* (110) surface of molybdenum with a 2×1 superstructure of oxygen in threefold hollows at half-monolayer coverage, surface Mo atom (bonded to 2 O and 10 Mo, and to C of the adsorbate; 1.1 Å below the adsorbate-free surface's top heavy atom; one of 2 alike) beside intact adsorbed tricarbonyl(2,3-dimethylbutadiene)ruthenium, adsorbed at a surface density of 0.89 × 10¹⁴ per cm²: RPBE ΔSCF on r2SCAN+rVV10 geometries (remark: its lab check passed, but had no case like this; at best metastable, as a reacted form is lower) Mo 3d5/2 core-electron binding energy (CEBE) from E_F on a scale anchored to one measured line 228.13 eV, ΔBE(Mo 3d5/2) vs. the substrate peak 0.24 eV